Computed values

With rMS-RPBEl, we obtain for Pb substituting for Ga in Sc2AgGa [Fm-3m] (1 in 8) a density of states within about 0.4 eV of the Fermi level of 0.723 states/eV per atom.